We ran DFT-r2SCAN on Pt2Rh5W (I4/mmm) and found that its first-neighbor distance r(Rh–Rh) is 2.66 angstrom, its W–Rh nearest-neighbor distance is 2.66 angstrom and its first-neighbor distance r(Pt–Pt) is 2.72 angstrom.